compound  space group  system  theory  remark  result
clean Ge(001)-2×1  -  band of the rock of CH3 bonded to Si (mixed with the wag of SiH2 bonded to C and Ge; 2 modes per cell) at the reacting site after the step SiH3CH3(g) → SiH2CH3* + H* (at the two atoms of one dimer (bare Ge and bare Ge)), 2.6 nm² cell  rev-vdW-DF2  not checked against measurements; the product may have lower forms  IR intensity per cell with the field normal to the surface 92 km/mol
amorphous In-Ga-O with In:Ga = 1:1  -  Ga atom (bonded to 5 O at 1.86 to 2.25 Å), defect-free quenched configuration #6  HSE06 on r²SCAN geometries  such values missed their lab check; a learned potential made the glass  C_Q(⁷¹Ga) -16.3 MHz
lone Pt adatom at a square-microfaceted A step on Hf(0001)  -  -  PBEsol  -  energy at the lower step edge relative to the terrace -0.564 eV
an interstitial N2 molecule in amorphous In-Ga-Zn oxide (In:Ga:Zn = 2:2:1)  -  Fermi level at the conduction band minimum, against N2 gas  r2SCAN  a learned potential made the glass; not checked against measurements; without dispersion  standard deviation of the formation energy across sites adjacent to voids in charge state 0 0.44 eV
α-cristobalite SiO2(101) with 4.9 single silanols per nm²  -  reaction Sn-O-H* + ZrCl4 → Sn-O-ZrCl3* + HCl (next cycle's ligand exchange; following O-H* + SnCl4 → O-SnCl3* + HCl and then O-SnCl3* + H2O → O-SnCl2(OH)* + HCl and then O-SnCl2(OH)* + H2O → O-SnCl(OH)2* + HCl and then O-SnCl(OH)2* + H2O → O-Sn(OH)3* + HCl; the grafted Sn is bonded to one O and one OH of the surface), 1.63 nm² cell  transition-state theory on rev-vdW-DF2//r²SCAN+rVV10  r2SCAN+rVV10 missed its lab check on barriers; a lower path may exist; the products lie above the transition state; the starting surface has a lower form  decadic logarithm of the unimolecular rate constant (s⁻¹) for reaction of the adsorbed complex at 100 °C 1.5; decadic logarithm of the unimolecular rate constant (s⁻¹) for reaction of the adsorbed complex at 200 °C 4.0; decadic logarithm of the unimolecular rate constant (s⁻¹) for reaction of the adsorbed complex at 300 °C 5.7; decadic logarithm of the unimolecular rate constant (s⁻¹) for reaction of the adsorbed complex at 400 °C 6.8
hydroxylated (0001) slab of hexagonal La2O3 (OH coverage: 10.0 nm⁻²)  -  C atom (in C9H24HfN3; bonded to 3 H and C; one of 3 alike) of the adsorbed product of the step O-H* + Hf(NEtMe)4 → O-Hf(NEtMe)3* + HNEtMe, adsorbed at an areal density of 0.83/nm²  r²SCAN ΔSCF on r²SCAN+rVV10 geometries  not checked against measurements; one of several forms of this termination; the surface is metastable, as it has a lower form; the product may have lower forms  ΔEi of the C 1s level w.r.t. C bonded to 3 H and C in gaseous Hf(NEtMe)4 -0.45 eV
ZrSiO4  I41/amd  Al on Si's site next to a vacancy of O, in its lowest form at each charge  HSE06  not checked against measurements  charge-state transition level (+2/+1) referenced to the VBM 0.60 eV; pressure coefficient of ε(+2/+1) − EV -14 meV/GPa; pressure coefficient of EC − ε(+2/+1) 41 meV/GPa
ordered Hf0.5Zr0.5O2  Pc, no. 7  W incorporated on the Hf sublattice adjacent to Al incorporated on the Hf sublattice, polar orthorhombic phase, Hf and Zr in alternate (001) planes, charge -2, spin 3/2, about C1 symmetry, nucleus: W with 6 O at 2.07 to 2.17 Å, part of the defect and with the most spin  DD-PBE0 on HSE06 geometries  transition-metal guests' couplings missed their lab check; much of the isotropic part may be the PAW potential's error; the PAW potential made test molecules' isotropic parts too large; the orbital term is left out, and may be large; the isotropic part lacks core polarization  ¹⁸³W isotropic hyperfine coupling constant -153 MHz